DFT results

Formula; Symmetry; Case; Method; Remark; Result; observed
Sc₉SbGe₆; P1; middle dopant pair; r2SCAN meta-GGA; -; minimum distance between the two antimony atoms 3.820 Å; -
Sn₃Ge₃Si₈; P1; neutral germanium-on-silicon antisite (Ge_{Si}) (site 2 of 8), 42 atoms per supercell, pure elements as reference; vdW-DF-cx; doubtful: it includes the strain energy of another functional's geometry; formation energy E_f 0.00 eV; -
WPO₅; C2/c; selenium at the oxygen position (Se_{O}) (site 3 of 3), 1 of 20 replaced; HSE06 hybrid DFT; -; substitutional energy 3.93 eV; -
SnS2; I-42d; (110) surface, 6.1 Å film; DFT (PBEsol); -; E_vac − E_VBM 6.46 eV; SnS2 (P-3m1): ionisation energy 6.44 eV (single crystal, 300 K, slight surface contamination, possible band bending, XPS)
Mg₂ZnO₃(010) slab; Cmmm; 19.1 Å thin film; r²SCAN+rVV10; -; E_vac − E_VBM 4.53 eV; -
HfMoGe(001) slab; Pnma; 16.5 Å thin film; HSE06 hybrid DFT; -; average DOS within approximately ±0.2 eV of the Fermi level 0.419 states/eV per atom; -
two-layer pseudowollastonite (CaSiO₃); C2/c; gold at the silicon position (Au_{Si}) (site 2 of 2), 1 of 6 replaced; DFT-LDA; doubtful: it includes the strain energy of another functional's geometry; substitutional energy 11.58 eV; -
ScHf4N5; C2/m; P substituting for N (site 1 of 3), 1 in 15; DFT (PBEsol); -; substitutional energy 3.31 eV; -
Cd₃Zn₂S₂Te₃; R3m; -; DFT (PBEsol); -; heat of formation -0.44 eV/atom; -
Ca₃Rh; Pnma; -; SevenNet-l3i5 (machine-learned potential); -; heat of formation -0.34 eV/atom; -
GaSe; C2/m; sheet, 1 layer; r²SCAN+D3(BJ); -; cleavage energy 0.26 J/m2; -
HfZrSn2S8; C2/m; neutral S vacancy (next to 1 Hf, 1 Sn and 1 Zr), 24-atom cell, from the pure elements; vdW-DF3-opt1; doubtful: it includes the strain energy of another functional's geometry; formation energy E_f 1.72 eV; -